rVV10 gives trigonal HfW3Se5Te3 (space group P3m1) a N(E) within ~0.4 eV of E_F of 0.527 states/eV per atom, a modulus of rigidity (Hill average) of 22.54 GPa, a VRH Young's modulus of 56.58 GPa, an elastic modulus C11 of 97.47 GPa, an elastic modulus C12 of 7.37 GPa and an elastic modulus C13 of 25.10 GPa.
DFT (r2SCAN) predicts that orthorhombic Sr4In2Au6Sn3Ge5 (space group Fmm2) has a N(E) within ~0.4 eV of E_F of 0.270 states/eV per atom.
DFT (r2SCAN) predicts that orthorhombic Co5Pd2 (space group Immm) (ferromagnetic) has a N(E) within ~0.4 eV of E_F of 0.838 states/eV per atom, a degree of spin polarisation around E_F of -69.20 % and a maximum spin magnetic moment on a single atom of 2.010 μ_B.
DFT (r2SCAN) gives tetragonal AgYPo2 (space group P4/mmm) a N(E) within ~0.4 eV of E_F of 0.264 states/eV per atom and a ΔE vs. R-3m order of 71.39 meV/atom.
DFT (r2SCAN) gives hexagonal HfZrCu2Ga2 (space group P-6m2) (+0.5% uniaxial strain parallel to [0001]) a N(E) within ~0.4 eV of E_F of 0.622 states/eV per atom, an E_strained − E_unstrained of -0.011 meV/atom and a uniaxial normal stress (compression negative) of 0.520 GPa.
DFT-PBEsol gives hexagonal TaS2 (space group P-6m2) a N(E) within ~0.4 eV of E_F of 0.645 states/eV per atom.
DFT (LDA) predicts that monoclinic CoPd2PtGe8 (space group C2) has a N(E) within ~0.4 eV of E_F of 0.341 states/eV per atom.
SOGGA11 predicts that tetragonal Sc4Pd4SnPb (space group P4/m) has a N(E) within ~0.4 eV of E_F of 0.514 states/eV per atom.
rev-vdW-DF2 predicts that WNb3Se8 (space group P-6m2) has a N(E) within ~0.4 eV of E_F of 0.600 states/eV per atom.
hybrid DFT (HSE06) gives monoclinic SrCaAgMg (space group Pm) a N(E) within ~0.4 eV of E_F of 0.614 states/eV per atom.
SCAN gives tetragonal HfPd9Si2 (space group P4/mmm) a N(E) within ~0.4 eV of E_F of 0.355 states/eV per atom.
LAK predicts that cubic Co2AgS4 (space group Fd-3m) has a N(E) within ~0.4 eV of E_F of 0.456 states/eV per atom.
DFT-PBEsol gives monoclinic Cr5NiTe8 (space group P2/m) ((001) biaxial strain, ε = -1.5%) a N(E) within ~0.4 eV of E_F of 0.509 states/eV per atom, a degree of spin polarisation around E_F of 34.50 %, a maximum spin magnetic moment on a single atom of 2.989 μ_B, an E_strained − E_unstrained of 3.125 meV/atom and an average in-plane normal stress (+ tensile, − compressive) of -1.442 GPa.
DFT (r2SCAN) predicts that Au3Ag4Pd2In3 (space group P3m1) has a N(E) within ~0.4 eV of E_F of 0.311 states/eV per atom.
DFT (r2SCAN) gives rhombohedral Y3TiCo8 (space group R3m) (at 2.5 GPa) (remark: doubtful: the average over energy may be far from the value at the Fermi level itself, and can even change the other way) a N(E) within ~0.4 eV of E_F of 0.833 states/eV per atom.
r2SCAN+rVV10 gives Mn4P3 (space group C2/m) (at 12 GPa) a N(E) within ~0.4 eV of E_F of 0.460 states/eV per atom, a degree of spin polarisation around E_F of -20.24 % and a maximum spin magnetic moment on a single atom of 2.786 μ_B.
DFT (r2SCAN) gives rhombohedral RuCo2Ni2Si10 (space group R3m) (ε_biax = -3.6% in the (0001) plane, all other strains zero) a N(E) within ~0.4 eV of E_F of 0.223 states/eV per atom, an E_strained − E_unstrained of 51.19 meV/atom and an average in-plane normal stress (+ tensile, − compressive) of -19.02 GPa.
LAK gives cubic Pt3O4 (space group Pm-3n) (-1.5% uniaxial strain parallel to [001]) (remark: doubtful) a N(E) within ~0.4 eV of E_F of 0.607 states/eV per atom.
HISS gives monoclinic Ca2Sc3Se6 (space group C2/m) (in the unit cell of Ca2Sc3S6) a N(E) within ~0.4 eV of E_F of 0.210 states/eV per atom.
DFT (r2SCAN) predicts that ζ-FeZn13 ((001) biaxial strain, ε = +2.4%) has a N(E) within ~0.4 eV of E_F of 0.272 states/eV per atom and an average in-plane normal stress (+ tensile, − compressive) of 3.883 GPa.
rVV10 predicts that rhombohedral FeSnPb2O6 (space group R3) has a N(E) within ~0.4 eV of E_F of 0.360 states/eV per atom, a degree of spin polarisation around E_F of -96.91 % and a maximum spin magnetic moment on a single atom of 1.618 μ_B.
BLYP gives CoIn2 (space group P6222) (at 7.5 GPa) a N(E) within ~0.4 eV of E_F of 0.843 states/eV per atom.
MS0 gives orthorhombic ZrTiMo2Si2 (space group Pmn21) (in the unit cell of HfZrMo2Si2) a N(E) within ~0.4 eV of E_F of 0.478 states/eV per atom.
DFT (LDA) predicts that triclinic CuClI (space group P-1) (P-1-ordered, unlike-pair fraction 62%) has a N(E) within ~0.4 eV of E_F of 0.574 states/eV per atom.